- KGeI$_{3}$ [No. 160]: GW (G0W0@PBE) theoretical bandgap energy 1.65 eV
- Hf$_{3}$CN$_{2}$ [No. 71], at the lattice parameters of Nb$_{3}$CN$_{2}$: revPBE DOS within ~0.2 eV of E$_{F}$ 0.235 states/eV per atom
- SnGe2Se3 [P-3m1], +1% biaxial strain in the (0001) plane: DFT (PBE) strain energy E$_{s}$ 1.296 meV/atom, mean in-plane normal stress in the tension-positive convention 0.906 GPa
- FeVO$_{4}$ [No. 65]: TPSS magnetic moment 0.23 Bohr magnetons per atom